First-principles data

According to optB88-vdW, LiYCu$_2$P$_2$(10$\bar{1}$0) surface [P$\bar{3}$m1] (d$_{slab}$ = 6.8 Å) (remark: doubtful: it includes the strain energy of another functional's geometry) has a surface energy of 1.73 J/m2.

At the DFT-r2SCAN level, the neutral antimony vacancy (VSb) (3-fold site) in Ba$_3$Sc$_2$Sb$_4$ [C2/m] (supercell of 36 atoms) shows a net spin moment of the cell of 1 μB and a largest spin moment on one atom of 0.176 μB.

According to PET-OMAD-S (machine-learned potential), TaMoC$_2$ [P2] has a bulk modulus of 298 GPa.

According to DFT-PBEsol, a germanium atom occupying a bismuth lattice site (GeBi) in NaBi$_2$ [Fd$\bar{3}$m] (1 out of 16) (remark: doubtful) has a density of states within about 0.4 eV of the Fermi level of 0.284 states/eV per atom.

At the DFT-PBEsol level, Ra$_2$PdO$_3$(001) surface [Immm] (d$_{slab}$ = 20.2 Å) shows a surface energy of 0.40 J/m2.

At the DFT-HSE06 level, Bi substituting for Al (next to 5 Al and 6 Cu) in η2-AlCu [C2/m] (1 in 15) shows a substitution energy of 1.78 eV.

At the MACE-MPA-0 (machine-learned potential) level, the neutral cobalt vacancy (VCo) in TiIrCoAl [P4mm] (relative to the pure elements, supercell of 32 atoms) shows a formation energy of 1.39 eV.

At the r²SCAN-L level, VCo$_2$Si$_3$ [R3m] shows a computed band gap of 0.00 eV.